Calculated properties

According to r2SCAN+U, orthorhombic AlMnCa₂O₅ (Pnma) has a D_calc of 3.73 g/cm^3, a formation energy with respect to competing phases of 2 meV atom⁻¹ and a DOS at the Fermi level of 0.05 per eV per atom. According to DFT-r2SCAN, ThMgAl (P-62m) has a D_calc of 6.27 g/cm^3, a cohesive energy of 3.96 eV/atom and a DOS at the Fermi level of 0.85 per eV per atom.